{"compound": "orthorhombic Be2Fe5P", "space_group": "Ima2", "method": "r2SCAN", "average volume per atom [Å^3/atom]": 10.3}
{"compound": "monoclinic ClF2Ti", "space_group": "Cm", "method": "r2SCAN+U", "average volume per atom [Å^3/atom]": 17.2}